{"compound": "α-quartz SiO₂(0001) with a surface F density of 9.7 nm⁻²", "system": "etch step (*O)SiF3 + HF(g) + NH3(g) → *OH + NH3(g) + SiF4(g) (HF breaking the last Si-O back bond, with NH3 as the proton's relay; once the site has reacted with 1 HF), cell area 1.44 nm²", "method": "transition-state theory on HSE06-D3(BJ)//r²SCAN+rVV10", "remark": "r2SCAN+rVV10 missed its lab check on barriers; a barrierless path may exist; the products lie above the transition state", "log10 of the barrier-crossing rate constant in s⁻¹, from an intermediate, at 25 °C": 0.9, "log10 of the barrier-crossing rate constant in s⁻¹, from an intermediate, at 250 °C": 5.8, "log10 of the barrier-crossing rate constant in s⁻¹, from an intermediate, at 600 °C": 8.5}
{"compound": "β-Si3N4(0001) with 6.0 NH2 and 6.0 NH per nm²", "system": "reaction N-AlMeCl* + N2H4 → N-AlCl(NHNH2)* + CH4 (co-reactant's ligand exchange; following N-H* + AlMe2Cl → N-AlMeCl* + CH4; the grafted Al is bonded to one N and two NH2 of the surface), 1.50 nm² cell", "method": "transition-state theory on HSE06-D3(BJ)//r²SCAN+rVV10", "remark": "r2SCAN+rVV10 missed its lab check on barriers", "log10(kf/s⁻¹) at 300 °C starting from the adsorbed pre-reaction complex": -0.3, "log10(kf/s⁻¹) at 400 °C starting from the adsorbed pre-reaction complex": 1.4}
{"compound": "H-terminated Ge(111) (one H per surface Ge atom)", "system": "etch step (*Ge)SiI3 → *GeI + SiI2(g) (SiI2 leaving), cell area 1.25 nm²", "method": "transition-state theory on rev-vdW-DF2//r²SCAN+rVV10", "remark": "r2SCAN+rVV10 missed its lab check on barriers; the products lie above the transition state", "log10 of the barrier-crossing rate constant in s⁻¹ at 25 °C": -7.1, "log10 of the barrier-crossing rate constant in s⁻¹ at 250 °C": 1.6, "log10 of the barrier-crossing rate constant in s⁻¹ at 600 °C": 6.2}
{"compound": "bare Si(001)-2×1 surface", "system": "reaction Si4H10(g) → Si2H5* + Si2H5* (dissociative adsorption; the two halves go to the two atoms of one dimer) at whichever two nearby dimer atoms give the lowest path (bare Si and bare Si), 2.36 nm² supercell", "method": "transition-state theory on HSE06-D3(BJ)//r²SCAN+rVV10", "remark": "r2SCAN+rVV10 missed its lab check on barriers", "lg(k/s⁻¹), adsorbed state → TS, at 1000 °C": 10.7}